{"formula": "CuAl₂ (copper dialuminide)", "sg": "I4/mcm", "case": "copper-site cobalt", "xc": "DFT-r2SCAN", "Bader charge of Co [e]": -3.44, "magnetic moment of Co [μB]": 0.0, "relaxation volume [Å³]": -3.4, "shortest Co-Cu distance [Å]": 2.44, "shortest Co-Al distance [Å]": 2.47}
{"formula": "bare Co(0001)", "case": "surface Co atom (bonded to H and 9 Co, and to B of the adsorbate; level with the adsorbate-free surface's top heavy atom; one of 2 alike) beside reacted B2H6 (split into B2H5 (on Co) and H (on Co)), coverage 1.19 per nm²", "xc": "r2SCAN on r2SCAN+rVV10 geometries", "remark": "other products may be lower", "Bader charge of Co (ground state) [e]": 0.06, "Bader charge of Co (with the core hole, counting its charge) [e]": -0.04, "local spin moment of Co (ground state) [μB]": 1.66, "local spin moment of Co (with the core hole) [μB]": 0.45}
{"formula": "MoN (molybdenum mononitride)", "sg": "Pnma", "case": "Coᵢ migration, axes b < c < a", "xc": "DFT-r2SCAN", "Bader charge of Co (at the transition state) [e]": 0.04, "magnetic moment of Co (at the transition state) [μB]": 0.0, "relaxation volume (at the transition state) [Å³]": 17.0, "shortest Co-N distance (at the transition state) [Å]": 1.67, "shortest Co-Mo distance (at the transition state) [Å]": 2.11}
{"formula": "C1 N1 Ti2", "sg": "I4₁/amd", "case": "cobalt interstitial, an ordered alloy", "xc": "DFT-r2SCAN", "Bader charge of Co [e]": 0.21, "magnetic moment of Co [μB]": 0.0, "relaxation volume [Å³]": 15.8, "shortest Co-C distance [Å]": 1.91, "shortest Co-N distance [Å]": 1.93, "shortest Co-Ti distance [Å]": 2.15}